Calculated properties

Ga7AlS8 (space group P3m1), +2% biaxial strain in the (0001) plane
functional: LDA
directionally averaged hole effective mass (harmonic mean): 0.559 mₑ

YbFCl (space group P4/nmm), at 3 GPa
functional: r2SCAN
directionally averaged hole effective mass (harmonic mean): 1.254 mₑ
median energy of optical transitions: 11.46 eV

Cs₂KGaF₆ (space group Fm3̄m), uniaxial strain ∥ [001]: +3%, transverse dimensions constant
functional: PBEsol
remark: doubtful
directionally averaged hole effective mass (harmonic mean): 9.284 mₑ

InO (space group P4₁2₁2)
functional: LDA
directionally averaged hole effective mass (harmonic mean): 8.359 mₑ

Ge3PO4F3 (space group R3)
functional: r2SCAN+rVV10
directionally averaged hole effective mass (harmonic mean): 1.922 mₑ

InLaGe2O7 (space group C2/m)
functional: r2SCAN
remark: doubtful
directionally averaged hole effective mass (harmonic mean): 2.608 mₑ

Sr₃MgFe₂O₉ (space group P3̄m1), under biaxial strain of -4.5% in the (0001) plane
functional: PBEsol
directionally averaged hole effective mass (harmonic mean): 1.147 mₑ
maximum spin magnetic moment on a single atom: 2.182 μ_B
strain energy Es: 50.26 meV per atom
average in-plane normal stress (+ tensile, − compressive): -16.74 GPa

ordered RbAl₀.₅Ga₀.₅S₂ (space group C2)
functional: LDA
remark: doubtful: this method may have relaxed the cell to another structure than the given one
directionally averaged hole effective mass (harmonic mean): 1.697 mₑ

Ge₂H₇N₃O₂ (space group P1̄)
functional: rVV10
remark: doubtful
directionally averaged hole effective mass (harmonic mean): 2.585 mₑ

In₃Al₃P₄As₂ (space group P3m1), under biaxial strain of +1% in the (0001) plane
functional: r2SCAN
directionally averaged hole effective mass (harmonic mean): 0.284 mₑ
strain energy Es: 2.314 meV per atom
average in-plane normal stress (+ tensile, − compressive): 1.548 GPa

Ag₃PS₄ (space group I4̄2m)
functional: r2SCAN
remark: doubtful
directionally averaged hole effective mass (harmonic mean): 0.750 mₑ

C₈H₆BrN₃O₂ (space group P1̄), under biaxial strain of -1.2% in the (001) plane
functional: rVV10
directionally averaged hole effective mass (harmonic mean): 2.500 mₑ
strain energy Es: 0.377 meV per atom
average in-plane normal stress (+ tensile, − compressive): -0.516 GPa